At the hybrid DFT (HSE06) level, Au1 N1 Zr3 (Pm-3m) shows a Poisson's ratio (Voigt–Reuss–Hill average) of 0.270, a longitudinal sound speed in the polycrystalline material of 5.690 km/s, a transverse sound velocity vt of the polycrystalline aggregate of 3.196 km/s and a θD from the mean sound velocity of 408.4 K.
At the HSE12 level, rock salt MgSe (Fm-3m) shows a Poisson's ratio (Voigt–Reuss–Hill average) of 0.221, a longitudinal sound speed in the polycrystalline material of 5.528 km/s, a transverse sound velocity vt of the polycrystalline aggregate of 3.309 km/s and a θD from the mean sound velocity of 399.3 K.
According to DFT (r2SCAN), Cu1 Sb1 Se1 (P213) has a Poisson's ratio (Voigt–Reuss–Hill average) of 0.431.
According to MACE-MPA-0 (machine-learned potential), Ti3Fe (Pm-3n) has a Poisson's ratio (Voigt–Reuss–Hill average) of 0.401, a longitudinal sound speed in the polycrystalline material of 5.495 km/s, a transverse sound velocity vt of the polycrystalline aggregate of 2.233 km/s and a θD from the mean sound velocity of 305.4 K.
According to hybrid DFT (HSE06), L12 ZnPt3 has a Poisson's ratio (Voigt–Reuss–Hill average) of 0.345, a longitudinal sound speed in the polycrystalline material of 4.319 km/s, a transverse sound velocity vt of the polycrystalline aggregate of 2.103 km/s and a θD from the mean sound velocity of 287.0 K.
At the DFT (r2SCAN) level, Cu1 Fe1 Sb2 Te2 (Pmc21) (remark: not the ground state) shows a Poisson's ratio (Voigt–Reuss–Hill average) of 0.316, a longitudinal sound speed in the polycrystalline material of 3.611 km/s, a transverse sound velocity vt of the polycrystalline aggregate of 1.873 km/s and a θD from the mean sound velocity of 203.1 K.
At the DFT (PBEsol) level, Cs2 I6 Ta1 (Fm-3m) shows a Poisson's ratio (Voigt–Reuss–Hill average) of 0.267, a longitudinal sound speed in the polycrystalline material of 1.953 km/s, a transverse sound velocity vt of the polycrystalline aggregate of 1.101 km/s and a θD from the mean sound velocity of 106.0 K.
According to PET-OMat-S (machine-learned potential), Nb5 Ta3 (Im-3m) has a Poisson's ratio (Voigt–Reuss–Hill average) of 0.456, a longitudinal sound speed in the polycrystalline material of 4.134 km/s, a transverse sound velocity vt of the polycrystalline aggregate of 1.176 km/s and a θD from the mean sound velocity of 151.6 K.
According to PET-OMAD-S (machine-learned potential), Ga1 H6 K2 Na1 (Fm-3m) has a Poisson's ratio (Voigt–Reuss–Hill average) of 0.183, a longitudinal sound speed in the polycrystalline material of 4.788 km/s, a transverse sound velocity vt of the polycrystalline aggregate of 2.983 km/s and a θD from the mean sound velocity of 416.7 K.
At the hybrid DFT (HSE06) level, ScCu5 (F-43m) shows a Poisson's ratio (Voigt–Reuss–Hill average) of 0.343.
At the DFT (r2SCAN) level, Co1 Mn1 Ni8 Pd2 (I4mm) shows a Poisson's ratio (Voigt–Reuss–Hill average) of 0.306, a longitudinal sound speed in the polycrystalline material of 5.747 km/s, a transverse sound velocity vt of the polycrystalline aggregate of 3.038 km/s and a θD from the mean sound velocity of 446.3 K.
At the DFT-LDA level, C1 In1 Zr3 (Pm-3m) shows a Poisson's ratio (Voigt–Reuss–Hill average) of 0.266.
According to PBEsol+U, Cr1 F6 La1 (Fm-3m) has a Poisson's ratio (Voigt–Reuss–Hill average) of 0.342.
At the MACE-MPA-0 (machine-learned potential) level, B1 Hf2 Ir6 (Fm-3m) shows a Poisson's ratio (Voigt–Reuss–Hill average) of 0.292, a longitudinal sound speed in the polycrystalline material of 5.057 km/s, a transverse sound velocity vt of the polycrystalline aggregate of 2.742 km/s and a θD from the mean sound velocity of 372.2 K.
According to MACE-MPA-0 (machine-learned potential), Ba1 Ga2 O4 (Fd-3m) has a Poisson's ratio (Voigt–Reuss–Hill average) of 0.403.
According to DFT (PBEsol), Co3 Cu3 Pt2 (C222) has a Poisson's ratio (Voigt–Reuss–Hill average) of 0.335, a longitudinal sound speed in the polycrystalline material of 4.944 km/s, a transverse sound velocity vt of the polycrystalline aggregate of 2.466 km/s and a θD from the mean sound velocity of 359.1 K.
According to hybrid DFT (HSE06), WNi3 (Pm-3n) has a Poisson's ratio (Voigt–Reuss–Hill average) of 0.372.
According to DFT (r2SCAN), Ge1 Sn5 V3 (C2) has a Poisson's ratio (Voigt–Reuss–Hill average) of 0.251, a longitudinal sound speed in the polycrystalline material of 4.829 km/s, a transverse sound velocity vt of the polycrystalline aggregate of 2.784 km/s and a θD from the mean sound velocity of 345.5 K.
According to DFT (PBEsol), Be3Mn4Si3O12Se (P-43n) (remark: not the ground state) has a Poisson's ratio (Voigt–Reuss–Hill average) of 0.344, a longitudinal sound speed in the polycrystalline material of 7.158 km/s, a transverse sound velocity vt of the polycrystalline aggregate of 3.494 km/s and a θD from the mean sound velocity of 504.1 K.
According to DFT (PBEsol), MnFeB2 (Amm2) has a Poisson's ratio (Voigt–Reuss–Hill average) of 0.242, a longitudinal sound speed in the polycrystalline material of 8.778 km/s, a transverse sound velocity vt of the polycrystalline aggregate of 5.120 km/s and a θD from the mean sound velocity of 848.3 K.
At the MACE-MPA-0 (machine-learned potential) level, Al6 Fe1 Y2 (Fm-3m) shows a Poisson's ratio (Voigt–Reuss–Hill average) of 0.221, a longitudinal sound speed in the polycrystalline material of 6.288 km/s, a transverse sound velocity vt of the polycrystalline aggregate of 3.764 km/s and a θD from the mean sound velocity of 471.5 K.
According to DFT (PBEsol), Al1 Fe12 Ir2 Sn1 (P2/m) has a Poisson's ratio (Voigt–Reuss–Hill average) of 0.331, a longitudinal sound speed in the polycrystalline material of 5.443 km/s, a transverse sound velocity vt of the polycrystalline aggregate of 2.739 km/s and a θD from the mean sound velocity of 397.3 K.
At the DFT (r2SCAN) level, zinc blende MnTe shows a Poisson's ratio (Voigt–Reuss–Hill average) of 0.366, a longitudinal sound speed in the polycrystalline material of 3.566 km/s, a transverse sound velocity vt of the polycrystalline aggregate of 1.640 km/s and a θD from the mean sound velocity of 172.4 K. In experiments on MnTe (hexagonal, P63/mmc), the longitudinal speed of sound is 3.32 km/s (306 K, in 40 kOe magnetic field), the transverse speed of sound is 1.73 km/s (321 K, in 40 kOe magnetic field) and the Debye temperature is 160 K.
According to DFT (PBEsol), Al6As5N (P31m) has a Poisson's ratio (Voigt–Reuss–Hill average) of 0.282, an empirical Vickers hardness estimate of 6.494 GPa, a longitudinal sound speed in the polycrystalline material of 6.124 km/s, a transverse sound velocity vt of the polycrystalline aggregate of 3.372 km/s and a θD from the mean sound velocity of 411.2 K.
At the hybrid DFT (HSE06) level, B1 In1 Zr3 (Pm-3m) shows a Poisson's ratio (Voigt–Reuss–Hill average) of 0.203.
According to PET-OMat-S (machine-learned potential), Cr4AgZnSe8 (F-43m) has a Poisson's ratio (Voigt–Reuss–Hill average) of 0.336, a longitudinal sound speed in the polycrystalline material of 4.287 km/s, a transverse sound velocity vt of the polycrystalline aggregate of 2.129 km/s and a θD from the mean sound velocity of 255.7 K.
At the DFT (PBEsol) level, Br6 Rb2 Re1 (Fm-3m) (remark: not the ground state) shows a Poisson's ratio (Voigt–Reuss–Hill average) of 0.274, a longitudinal sound speed in the polycrystalline material of 2.149 km/s, a transverse sound velocity vt of the polycrystalline aggregate of 1.199 km/s and a θD from the mean sound velocity of 125.7 K.
At the SevenNet-0 (machine-learned potential) level, Co1 Rh2 Se4 (Fd-3m) shows a Poisson's ratio (Voigt–Reuss–Hill average) of 0.406, a longitudinal sound speed in the polycrystalline material of 3.896 km/s, a transverse sound velocity vt of the polycrystalline aggregate of 1.553 km/s and a θD from the mean sound velocity of 195.1 K.
According to DFT (r2SCAN), Fe2 Ga1 Mn1 Ni4 (Amm2) has a Poisson's ratio (Voigt–Reuss–Hill average) of 0.378, a longitudinal sound speed in the polycrystalline material of 5.230 km/s, a transverse sound velocity vt of the polycrystalline aggregate of 2.318 km/s and a θD from the mean sound velocity of 342.2 K.
According to hybrid DFT (HSE06), C1 La3 Sb1 (Pm-3m) has a Poisson's ratio (Voigt–Reuss–Hill average) of 0.234, a longitudinal sound speed in the polycrystalline material of 4.398 km/s, a transverse sound velocity vt of the polycrystalline aggregate of 2.593 km/s and a θD from the mean sound velocity of 282.5 K.
According to DFT (PBEsol), F6 Hg1 Li1 Rb2 (Fm-3m) (remark: doubtful) has a Poisson's ratio (Voigt–Reuss–Hill average) of 0.346, a transverse sound velocity vt of the polycrystalline aggregate of 1.659 km/s and a θD from the mean sound velocity of 224.3 K.
At the DFT (PBEsol) level, As2 Ir2 Se1 Te1 (P21) shows a Poisson's ratio (Voigt–Reuss–Hill average) of 0.250, a longitudinal sound speed in the polycrystalline material of 5.188 km/s, a transverse sound velocity vt of the polycrystalline aggregate of 2.996 km/s and a θD from the mean sound velocity of 374.0 K.